Computed values

DFT (PBE) run on Al2V2O(BO3)3 in P321 finished: density = 3.03 g/cm³, energy above competing phases = 57 meV/atom, cohesive energy = 6.44 eV/atom, states at Fermi level = 0.18 per eV per atom
DFT (PBE) run on rhombohedral HfO3Pb in R-3c finished: formation energy = -2.50 eV per atom
r2SCAN meta-GGA run on tetragonal Br2F4Pb3 in I4/mmm finished: bulk modulus = 45 GPa
r2SCAN meta-GGA run on Dy3Te2S3 in C2/m finished: density = 6.12 g/cm³